Ti3NbIn2C2 in P3m1, trigonal, (10-10)-oriented surface | DFT (r2SCAN) | specific surface energy: 1.90 J/m2
La2Sc2O in P-3m1, trigonal, (01-13)-oriented surface | DFT (r2SCAN) | vacuum work function: 2.90 eV